Calculated properties

We ran HISS on the Nb5Mo4Fe(110) surface [P4/mmm] (9.0 Å thick film) and found that its near-EF spin polarization is 0.54 % and its largest on-site spin moment is 2.906 μB.
When Heusler FeCo2Ge [Fm-3m] is calculated with r2SCAN+rVV10 (remark: doubtful), the near-EF spin polarization is 26.04 %.
When Fe at the Hf position in hexagonal hafnium diboride (1 out of 8) is calculated with PBEsol, the near-EF spin polarization is -9.75 %.
When C14 HfMn2 [P63/mmc] is calculated with r²SCAN, the near-EF spin polarization is 27.44 % and the largest on-site spin moment is 2.440 μB.
When Zr3Co2Au [P4/mmm] is calculated with HSE06, the near-EF spin polarization is 30.25 % and the largest on-site spin moment is 1.806 μB.
We ran r²SCAN on the Co3Zn(11-20) surface [P-6m2] (5.0 Å thick film) (remark: doubtful) and found that its near-EF spin polarization is -45.86 %.
We ran r2SCAN+rVV10 on As at the Te position (next to 2 Mo and 1 V) in V2WMoTe8 [Pmm2] (1 out of 16) (remark: doubtful: the average over energy may be far from the value at the Fermi level itself, and can even change the other way) and found that its near-EF spin polarization is -14.63 %.
We ran EV93 on the MnAu2Ag6(001) surface [C2/m] (12.1 Å thick film) (remark: doubtful) and found that its near-EF spin polarization is -15.58 %.
When F at the O position (site 1 of 4) in beta-copper(II) orthovanadate (1 out of 16) is calculated with PBEsol (remark: not the ground state; doubtful: two programs disagree under PBEsol), the near-EF spin polarization is -43.06 % and the total magnetization of the cell is 4.928 μB.
We ran r²SCAN on a (001) film of FeCoNi (about 11 Å thick (on the ordered crystal's own axes), with Mn for the outermost Fe) (remark: doubtful) and found that its near-EF spin polarization is -62.49 %.
We ran PBEsol on the Mn8Co(100) surface [I4/mmm] (11.0 Å thick film) (remark: doubtful) and found that its near-EF spin polarization is -4.81 % and its largest on-site spin moment is 2.835 μB.
When the L21 GdPd2In(110) surface (4.8 Å thick film) is calculated with HISS, the near-EF spin polarization is 11.75 % and the largest on-site spin moment is 7.086 μB.
When a neutral Co-on-Hf antisite defect in HfCo5 [F-43m] (cell size N_atoms = 24) is calculated with HISS (remark: doubtful: the run may have ended in a false, metastable or unconverged electronic or spin state), the near-EF spin polarization is -16.84 %, the total magnetization of the cell is 37.1 μB and the largest on-site spin moment is 2.389 μB.
We ran PBEsol on Mg6YTi [P4/mmm] and found that its near-EF spin polarization is 2.48 % and its largest on-site spin moment is 1.282 μB.
When As at the Si position in CePtSi [I41md] (25% As doping) is calculated with PBEsol, the near-EF spin polarization is 15.52 %, the total magnetization of the cell is 0.745 μB and the largest on-site spin moment is 0.238 μB.
We ran r²SCAN on Sc substituting for Sr (site 2 of 3) in Sr3Mn2FeO9 [P3m1] (1 in 9) (remark: doubtful) and found that its near-EF spin polarization is 70.88 %.